Formula & Space group & System & Functional & Result \\
\hline
Ti5Al2C3 & R-3m & - & GGA-PBE & DOS within ~0.2 eV of E$_{F}$ 0.308 states/eV per atom \\
Ti$_{3}$CN$_{2}$ & Immm, orthorhombic & +1.2% biaxial strain in the (010) plane & GGA-PBEsol & atomic volume 9.7 Å^3/atom \\